r2SCAN run on monoclinic intermetallic Ni2Rh4IrPt2 (space group C2/m), 193Ir Mössbauer spectrum finished: quadrupole splitting (Ir) = -0.92 mm/s, field gradient Vzz (Ir) = -5.37 ×10²¹ V/m², field gradient's asymmetry (Ir) = 0.82
r2SCAN run on BaPtAuAs2 (space group P4/nmm), 197Au Mössbauer spectrum finished: quadrupole splitting (Au) = -0.24 mm/s, field gradient Vzz (Au) = -2.26 ×10²¹ V/m², field gradient's asymmetry (Au) = 0.00
r2SCAN run on BaCaAu2Al2 (space group P-3m1), 197Au Mössbauer spectrum finished: quadrupole splitting (Au) = 2.36 mm/s, field gradient Vzz (Au) = 22.3 ×10²¹ V/m², field gradient's asymmetry (Au) = 0.00
r2SCAN run on monoclinic strontium iridium fluoride (SrIrF6) (space group C2/m), 193Ir Mössbauer spectrum finished: quadrupole splitting (Ir) = -6.15 mm/s, field gradient Vzz (Ir) = -39.8 ×10²¹ V/m², field gradient's asymmetry (Ir) = 0.05
r²SCAN+rVV10 run on Ba6IrP2Br3 (space group C2/m), 193Ir Mössbauer spectrum finished: quadrupole splitting (Ir) = 0.02 mm/s, field gradient Vzz (Ir) = 0.142 ×10²¹ V/m², field gradient's asymmetry (Ir) = 0.78
r2SCAN run on rhombohedral barium copper gold silicide (Ba2CuAu6Si) (space group R-3m), 197Au Mössbauer spectrum finished: quadrupole splitting (Au) = -2.96 mm/s, field gradient Vzz (Au) = -27.8 ×10²¹ V/m², field gradient's asymmetry (Au) = 0.14
r2SCAN run on tetragonal intermetallic Y2Pd3AuAl4 (space group P-4m2), 197Au Mössbauer spectrum finished: quadrupole splitting (Au) = -0.23 mm/s, field gradient Vzz (Au) = -2.16 ×10²¹ V/m², field gradient's asymmetry (Au) = 0.00
r2SCAN run on orthorhombic rhodium iridium boride (RhIrB) (space group Fdd2), 193Ir Mössbauer spectrum finished: quadrupole splitting (Ir) = 1.88 mm/s, field gradient Vzz (Ir) = 11.5 ×10²¹ V/m², field gradient's asymmetry (Ir) = 0.62
r2SCAN run on NiAuSb4 (space group P21/c), 197Au Mössbauer spectrum finished: quadrupole splitting (Au) = 0.38 mm/s, field gradient Vzz (Au) = 3.34 ×10²¹ V/m², field gradient's asymmetry (Au) = 0.67
r2SCAN run on orthorhombic intermetallic NbRuRhIr (space group Pmmm), 193Ir Mössbauer spectrum finished: quadrupole splitting (Ir) = -0.58 mm/s, field gradient Vzz (Ir) = -3.74 ×10²¹ V/m², field gradient's asymmetry (Ir) = 0.20
r2SCAN run on La3Pt8Au (space group R3m), 197Au Mössbauer spectrum finished: quadrupole splitting (Au) = -0.40 mm/s, field gradient Vzz (Au) = -3.80 ×10²¹ V/m², field gradient's asymmetry (Au) = 0.00
r2SCAN run on orthorhombic intermetallic Y4IrCu3 (space group Pmm2), 193Ir Mössbauer spectrum finished: quadrupole splitting (Ir) = -2.58 mm/s, field gradient Vzz (Ir) = -16.5 ×10²¹ V/m², field gradient's asymmetry (Ir) = 0.29